Calculated properties

## cubic ZnLi6Cl8 (space group Fm-3m), neutral F interstitial, 30-atom cell
PBE results
net spin magnetization integrated over the cell: 1 Bohr magnetons
largest atomic spin magnetic moment: 0.389 Bohr magnetons

## tetragonal AlInN2 (space group I-42d), neutral Al vacancy, 32-atom cell
LDA results
net spin magnetization integrated over the cell: 3 Bohr magnetons
largest atomic spin magnetic moment: 0.706 Bohr magnetons

## orthorhombic Ta2K4Sb2O11N (space group Amm2), close pair
LDA results
net spin magnetization integrated over the cell: 2 Bohr magnetons
largest atomic spin magnetic moment: 0.800 Bohr magnetons

## Ge3Si3N8 (space group Pm), neutral Ge vacancy (site 1 of 3), 28-atom cell
PBEsol results
net spin magnetization integrated over the cell: 3.988 Bohr magnetons
largest atomic spin magnetic moment: 0.648 Bohr magnetons

## O3-RhNaO2, neutral Na vacancy, 28-atom cell
PBE results
remark: doubtful: the moment doesn't fit the electron count, so bands are partly filled on this k-mesh
net spin magnetization integrated over the cell: 0.828 Bohr magnetons
largest atomic spin magnetic moment: 0.086 Bohr magnetons

## orthorhombic CsCNS (space group Pnma), Al at the C position, 1 in 8
r2SCAN+D3(BJ) results
net spin magnetization integrated over the cell: 1 Bohr magnetons
largest atomic spin magnetic moment: 0.572 Bohr magnetons

## t-zirconia, Cu at the Zr position, 1 in 8
PBEsol results
net spin magnetization integrated over the cell: 1 Bohr magnetons
largest atomic spin magnetic moment: 0.323 Bohr magnetons

## triclinic SbTiNbO6 (space group P-1), N at the O position (site 4 of 6), 8.33% N
PBEsol results
net spin magnetization integrated over the cell: 1 Bohr magnetons
largest atomic spin magnetic moment: 0.496 Bohr magnetons

## rhombohedral Nb2LiNaO6 (space group R3), neutral interstitial Li, 40-atom cell
PBEsol results
remark: doubtful
net spin magnetization integrated over the cell: 0.242 Bohr magnetons
largest atomic spin magnetic moment: 0.024 Bohr magnetons

## monoclinic GaAlIn4P4As2 (space group P2), Sn at the As position, 1 in 4
RPBE results
remark: doubtful
net spin magnetization integrated over the cell: 0.312 Bohr magnetons
largest atomic spin magnetic moment: 0.050 Bohr magnetons

## Bi2Se3, neutral Bi vacancy in a sheet, 35-atom cell
HSEsol results
remark: doubtful
net spin magnetization integrated over the cell: 3 Bohr magnetons

## trigonal ZnCdSSe (space group P3m1), In at the Zn position (site 3 of 3), 1 in 9
PBEsol results
remark: doubtful: the moment doesn't fit the electron count, so bands are partly filled on this k-mesh
net spin magnetization integrated over the cell: 0.778 Bohr magnetons
largest atomic spin magnetic moment: 0.194 Bohr magnetons

## CoGa2O4 (space group I41/amd), Al substituting for Co, 1 in 4
PBEsol results
remark: doubtful: the moment doesn't fit the electron count, so bands are partly filled on this k-mesh
net spin magnetization integrated over the cell: 2.927 Bohr magnetons
largest atomic spin magnetic moment: 2.337 Bohr magnetons

## TiGe3Si2N8 (space group Pm), S substituting for N (site 2 of 8), 1 in 24
r2SCAN results
net spin magnetization integrated over the cell: 1 Bohr magnetons
largest atomic spin magnetic moment: 0.325 Bohr magnetons

## Bi2GeO5 (space group Cmc21), neutral F interstitial, 32-atom cell
r2SCAN results
net spin magnetization integrated over the cell: 1 Bohr magnetons
largest atomic spin magnetic moment: 0.257 Bohr magnetons

## orthorhombic HZO (space group Pmma), neutral Li interstitial, 24-atom cell
HSE03 results
remark: doubtful
net spin magnetization integrated over the cell: 0.000 Bohr magnetons
largest atomic spin magnetic moment: 0.000 Bohr magnetons

## monoclinic SnC3O8 (space group C2), B at the C position (site 2 of 2), 1 in 6
PBEsol results
net spin magnetization integrated over the cell: 1 Bohr magnetons
largest atomic spin magnetic moment: 0.127 Bohr magnetons

## anhydrite (calcium sulfate), neutral Ca vacancy, 48-atom cell
r2SCAN results
net spin magnetization integrated over the cell: 2 Bohr magnetons
largest atomic spin magnetic moment: 0.130 Bohr magnetons

## trigonal Zn3CdO4 (space group P3m1), Ga at the Zn position (site 3 of 3), under +0.75% of biaxial strain in the (0001) plane, 16.7% Ga
HSE06+D3(BJ) results
remark: doubtful: differences from other cells or methods may come from unequal k-meshes, smearings or other settings
net spin magnetization integrated over the cell: 0.280 Bohr magnetons
largest atomic spin magnetic moment: 0.056 Bohr magnetons

## tetragonal tungsten trioxide (space group P4/mmm), neutral interstitial O, under +2% of biaxial strain in the (001) plane, 32-atom cell
WC results
remark: doubtful: the moment doesn't fit the electron count, so bands are partly filled on this k-mesh
net spin magnetization integrated over the cell: 2.264 Bohr magnetons
largest atomic spin magnetic moment: 1.901 Bohr magnetons

## rhombohedral AlScInYO6 (space group R3), Zn at the Al position, 1 in 4
PBEsol results
net spin magnetization integrated over the cell: 1 Bohr magnetons
largest atomic spin magnetic moment: 0.127 Bohr magnetons

## monoclinic Al4GaAs4Sb (space group Cm), neutral Al vacancy (site 2 of 4), 30-atom cell
PBE results
remark: doubtful
net spin magnetization integrated over the cell: 0.333 Bohr magnetons
largest atomic spin magnetic moment: 0.051 Bohr magnetons

## PtSn2S4Se2, P at the Se position in a sheet, 1 in 6
RPBE results
net spin magnetization integrated over the cell: 1 Bohr magnetons
largest atomic spin magnetic moment: 0.503 Bohr magnetons

## ScCu2InO4 (space group P-3m1), neutral In vacancy, under -1% of biaxial strain in the (0001) plane, 32-atom cell
PBEsol results
net spin magnetization integrated over the cell: 3 Bohr magnetons
largest atomic spin magnetic moment: 0.216 Bohr magnetons

## thenardite (sodium sulfate) (space group Fddd), neutral Na vacancy, 42-atom cell
r2SCAN results
net spin magnetization integrated over the cell: 1 Bohr magnetons
largest atomic spin magnetic moment: 0.072 Bohr magnetons

## MgCd2SeTe2 (space group P3m1), Bi substituting for Se, 1 in 4
mBJ results
net spin magnetization integrated over the cell: 1 Bohr magnetons
largest atomic spin magnetic moment: 0.494 Bohr magnetons

## rhombohedral Al3GaCdZnO8 (space group R3m), neutral F interstitial, 28-atom cell
r2SCAN results
net spin magnetization integrated over the cell: 1 Bohr magnetons
largest atomic spin magnetic moment: 0.595 Bohr magnetons

## trigonal GaIn3Se4 (space group P3m1), Sn at the Ga position, 1 in 4
PBE+D3(BJ) results
remark: doubtful: the moment doesn't fit the electron count, so bands are partly filled on this k-mesh
net spin magnetization integrated over the cell: 0.556 Bohr magnetons
largest atomic spin magnetic moment: 0.078 Bohr magnetons

## EuGaAl2As (space group P3m1), Fe substituting for Al (7-fold site), 1 in 12
PBEsol results
net spin magnetization integrated over the cell: 43.55 Bohr magnetons
largest atomic spin magnetic moment: 6.681 Bohr magnetons

## GeSi2N4 (space group P21/m), neutral Si vacancy (site 1 of 2), 28-atom cell
AM05 results
remark: doubtful
net spin magnetization integrated over the cell: 4 Bohr magnetons

## gamma-magnesium orthogermanate, neutral Ge vacancy, 28-atom cell
r2SCAN results
net spin magnetization integrated over the cell: 3.999 Bohr magnetons

## SnSi4C5 (space group Cm), neutral C vacancy (site 1 of 5), 30-atom cell
r2SCAN results
remark: doubtful
net spin magnetization integrated over the cell: 2 Bohr magnetons